{"compound": "amorphous InGaZnO_x (In/Ga/Zn molar ratio 1/2/1)", "system": "O atom (bonded to 1 In and 2 Ga; 3.98 Å from the defect) at interstitial H (charge -1; as a hydroxyl; nearest metals Ga at 2.4 Å, Zn at 2.6 Å, In at 3.0 Å, Ga at 3.1 Å and Ga at 3.5 Å)", "method": "r2SCAN", "remark": "such values missed their lab check; a learned potential made the glass; it may ionize in a larger cell; metals trap two of the electrons, and in HSE06 such forms are almost never as stable as charge +1", "quadrupole coupling C_Q of ¹⁷O [MHz]": -5.10, "field-gradient asymmetry η": 0.88}
{"compound": "wurtzite AlN", "system": "Fe_Al defect, charge +1, spin 2, about C3v symmetry, nucleus: Al with 4 N at 1.88 to 1.94 Å, 3.06 Å from the atom with the most spin, mean of 3 alike", "method": "PBEsol on HSE06 geometries", "quadrupole coupling eQVzz/h of ²⁷Al [MHz]": 6.13, "net spin on the atom (in its Voronoi cell) [electrons]": 0.008}
{"compound": "pristine β-Si₃N₄(0001)", "system": "surface Si atom (bonded to 3 N, and to O of the adsorbate; 0.3 Å below the adsorbate-free surface's top heavy atom; Si-N 1.69 to 1.78 Å, Si-adsorbate O 1.68 Å) beside intact adsorbed Mo(CO)6, surface concentration Γ = 0.67 nm⁻²", "method": "r²SCAN on r²SCAN+rVV10 geometries", "remark": "the surface is metastable, as it has a lower form; at best metastable, as a reacted form is lower", "Bader charge of Si (ground state) [e]": 3.07, "Bader charge of Si (with the core hole, counting its charge) [e]": 2.99}
{"compound": "polar orthorhombic HfO₂ (space group 29) with cation-site Eu at 18.8% and compensating O vacancies on 4.69% of the O sublattice", "system": "0 GPa, Hf₂₆Eu₆O₆₁ quasirandom supercell, single configuration, single domain, 1-axis on the long axis, 3-axis on the polarization vector as defined from cubic fluorite", "method": "LDA", "remark": "not checked against measurements; the polar phase is strongly distorted; a more distorted form of the stress-free polar phase is lower", "piezoelectric constant e31 [C/m²]": -0.03, "piezoelectric constant e32 [C/m²]": -0.77, "piezoelectric constant e15 [C/m²]": 0.21, "piezoelectric constant e24 [C/m²]": 0.55}
{"compound": "a-InZnO (In:Zn = 1:2)", "system": "O atom (bonded to 1 In and 3 Zn at 1.96 to 2.18 Å), non-defective cell, melt-quench realization 5", "method": "HSE06 on r²SCAN geometries", "remark": "such values missed their lab check; a learned potential made the glass", "quadrupole coupling C_Q of ¹⁷O [MHz]": 3.21}
{"compound": "HfO2", "space_group": "Pca21", "system": "Al on Hf's site next to F on O's site, charge -1, spin 1/2, on the O site with 3 Hf at a mean 2.10 Å, about C1 symmetry, nucleus: Hf with 7 O at 2.05 to 2.23 Å, 3.42 Å from the atom with the most spin", "method": "DD-PBE0 on HSE06 geometries", "remark": "hardly checked against measurements for such a metal; this charge is never the stable one; the electron may be partly the host's own; the orbital term is left out, and may be large; the isotropic part lacks core polarization", "isotropic ¹⁷⁷Hf hyperfine coupling a [MHz]": 32.9, "axial ¹⁷⁷Hf hyperfine coupling b (A∥ = a + 2b) [MHz]": -0.93}
{"compound": "zincblende GaP", "system": "Cl_P defect, neutral, Cl relaxed off-center", "method": "r²SCAN + T-matrix and Boltzmann transport", "remark": "this method missed its lab check; rough, as an atom is too loosely held to be harmonic", "threshold defect concentration (lowering the lattice thermal conductivity at 300 K by 10%) [cm⁻³]": 5.5e+17, "threshold defect concentration (lowering the lattice thermal conductivity at 300 K by 50%) [cm⁻³]": 1.2e+19}
{"compound": "HfO₂ in the orthorhombic Pbcn structure with 3.12% Al and 3.12% P substitution on the cation sublattice", "system": "cell and ions relaxed to zero stress, single Hf₃₀AlPO₆₄ SQS cell", "method": "HSE06 on r²SCAN+rVV10 geometries", "remark": "not checked against measurements", "calculated band gap (counting any defect levels) [eV]": 6.0}
{"compound": "clean La₂O₃(0001) (hexagonal polymorph)", "system": "etch step COF2(g) → COF (on 1 La and 1 O) + F (on 3 La), with the surface's La-O formed (COF2 breaking its C-F bond), computational cell spanning 1.20 nm² in the surface plane", "method": "HSE06-D3(BJ)//r²SCAN+rVV10", "remark": "not checked against measurements", "reaction energy (from the separated reactants to the product) [eV]": -2.65}
{"compound": "the reaction NiCp(NO)* → Ni(Cp)* + NO* on Ni/Si-terminated NiSi(111) precovered with 2.6 Si per nm²", "system": "1.16 nm² cell", "method": "rev-vdW-DF2", "remark": "this method missed its lab check on clean surfaces' barriers; an adsorbed state may be short-lived", "activation barrier from the adsorbed reactant [eV]": 0.24}
{"compound": "SnS-type single-layer PbSnSeTe (top sublayer Sn + Se, bottom sublayer Pb + Te)", "system": "nonpolar reference, fully relaxed", "method": "r²SCAN+rVV10", "remark": "not checked against measurements", "energy relative to the polar form [meV per 4-atom cell]": 83.54}
{"compound": "Ta2N", "space_group": "P-31m", "system": "Bi on Ta's site", "method": "r2SCAN", "remark": "not checked against measurements", "solution energy (against bulk Bi and bulk Ta) [eV]": 5.67}
{"compound": "aqueous [Au(C3H3N2)2]⁻", "system": "linear, singlet, ligand bound by 2 ring N; ligand, in any protonation state: pyrazole", "method": "ωB97M-V/SMD//B3LYP-D4 with no outer waters", "intrinsic atomic orbital charge on Au [e]": 0.43, "mean intrinsic atomic orbital charge per pyrazole ligand [e]": -0.72}
{"compound": "an adatom of Cl on free-standing monolayer MoS2 (2H) under 2% biaxial compression", "method": "HSE06", "remark": "not checked against measurements", "formation energy when neutral (from Cl2 gas) [eV]": 0.78}
{"compound": "polar orthorhombic ZrO₂ (space group 29) with cation-site Lu at 6.25% and compensating O vacancies on 1.56% of the O sublattice", "system": "(111) film, 0% biaxial strain, Zr₃₀Lu₂O₆₃ SQS cell, homogeneous polarization switching via the tetragonal phase", "method": "r2SCAN", "remark": "the same calculation in r2SCAN+rVV10 missed its lab check; real films switch at far lower fields", "intrinsic coercive field from the path's steepest slope (forward) [MV/cm]": 8.0, "intrinsic coercive field from the path's steepest slope (backward) [MV/cm]": 7.1}
{"compound": "the reaction HCOOH* → HCO* + OH* on Rh(111) precovered with 1.3 acac per nm²", "system": "1.57 nm² cell, acac: acetylacetonate", "method": "RPBE//rev-vdW-DF2", "remark": "not checked against measurements", "reaction energy (each species adsorbed separately) [eV]": 0.16}